Simulation summary

Within DFT (r2SCAN), AsSbSc<sub>2</sub> (P6<sub>3</sub>/mmc) is found to have a density of states within about 0.2 eV of the Fermi level of 0.185 states/eV per atom, a shear modulus (Hill average) of 50.00 GPa, a Young's modulus (Hill average) of 124.2 GPa, an elastic constant C11 of 129.9 GPa, an elastic constant C12 of 46.29 GPa and an elastic constant C13 of 57.97 GPa. Ge<sub>4</sub>MnS<sub>5</sub> (I4) was studied in DFT-PBEsol (remark: not the ground state), where its volume equals 19 Å³/atom. CTi (P-6m2) was studied in MS-B86bl, where its formation energy equals -0.2 eV/atom. Experimentally, CTi (NaCl type, Fm-3m) has a formation enthalpy of -184.1 kJ/mol (298 K). Within MACE-MPA-0 (machine-learned potential), Al<sub>8</sub>CaY<sub>3</sub> (R3m) ((0001) biaxial strain, ε = -1%) is found to have an energy relative to the unstrained cell of 1.951 meV/atom and a mean in-plane stress, positive in tension of -1.564 GPa.